Calculated properties

With r2SCAN with HSE06 band edges, we obtain for GaSb(110) with a La overlayer (remark: this method failed a lab check: a barrier's change between two contacts on one III–V crystal; this method failed a lab check: a barrier's change between two nitrides or other such compounds on Si or Ge) an n-type Schottky barrier of 0.0598 eV and a p-type Schottky barrier of 0.478 eV. Calculations on the monolayer antimonene/IrO2(110) interface with r2SCAN+rVV10 with HSE06 band edges (remark: the sheet didn't stay whole; this method failed a lab check: a barrier's change between two contacts, against spectra) yield an n-type Schottky barrier of 0.823 eV and a p-type Schottky barrier of 0.646 eV. With r2SCAN+rVV10 with HSE06 band edges, we obtain for a cubic LuMg(100) contact on cubic NaCl(100) (remark: this method failed a lab check: a barrier's change between two metals on one substrate) an n-type Schottky barrier of 0.827 eV and a p-type Schottky barrier of 5.86 eV. Calculations on a body-centered cubic W(100) contact on cubic ZnTe(100), fit 2 with r2SCAN+rVV10 with HSE06 band edges (remark: this method failed a lab check: a barrier's change between two metals on one substrate) yield an n-type Schottky barrier of 0.495 eV and a p-type Schottky barrier of 1.54 eV.